Computed values

We ran r2SCAN ΔSCF on r2SCAN+rVV10 geometries on an O atom (in C4H12NO3Si; bonded to 2 O) of the adsorbed product of the step O-SiMe2(NMe2)* + O3 → O-SiMe(NMe2)(CH2-OOOH)* (earlier: SiMe2(NMe2)2 binds at O-H and loses NMe2 as HNMe2) on α-cristobalite SiO2(101) with 4.9 single silanols per nm² (coverage 0.61 per nm²) (remark: its lab check passed, but had no case like this; the product may have lower forms) and found that its O 1s initial-state shift vs. the substrate line is 2.93 eV.